Simulation summary

We ran rVV10 on monoclinic Nb3VO10 (Pm) (remark: doubtful: the cell and its end members may not have kept one structure) and found that its energy of mixing from V2O5 and Nb2O5 in the Pmmn structure is 13.23 meV/atom.